Computed values

Formula, Space group, System, Method, Vacuum work function [eV]
Ti7Mn8Sn5, "I4/m, No. 87", (130) surface, r²SCAN, 3.87
MoMn, Fd-3m, (331) surface, r²SCAN, 3.75
η-Mn3N2, "I4/mmm, No. 139", (114) surface, r²SCAN, 3.74
La3Ru2In3, "C2/m, No. 12", (311) surface, r²SCAN, 3.43
RbK2I2, "P4/nmm, No. 129", (001) surface, r²SCAN+rVV10, 2.34
Mn4Pd3Pt, "I4/mmm, No. 139", (112) surface, r²SCAN, 4.19
Bi2Sb2Te3, R-3m, (10-17) surface, r²SCAN+rVV10, 4.21
Mo3Mn, "P4/mmm, No. 123", (212) surface, r²SCAN, 4.06
VPd2, "C2/c, No. 15", (31-2) surface, r²SCAN, 4.52
Sc2Fe, "P-1, No. 2", (11-1) surface, r²SCAN, 2.56
NbW2CoB3, "Cmcm, No. 63", (130) surface, r²SCAN, 4.72
PbBiTe3, "R-3, No. 148", (11-26) surface, r²SCAN+rVV10, 4.65
W4Tc, R-3m, (11-20) surface, r²SCAN, 4.85
CoPdSi, "P-62m, No. 189", (10-10) surface, r²SCAN, 4.74
YMnC, P42/nnm, (112) surface, r²SCAN, 3.21
Ti6MnC6N, "R-3, No. 148", (3-2-12) surface, r²SCAN, 4.16